the gas-phase dissociative ionization e⁻ + tBuCl → CH3CClCH3⁺ + CH3 + 2 e⁻ (parent molecule: tert-butyl chloride) was studied in B2GP-PLYP-D3(BJ)//ωB97X-D3(BJ) (remark: this method's mean absolute error is over its lab check's limit), where its minimum energy thermochemically required for the reaction at 0 K equals 10.77 eV.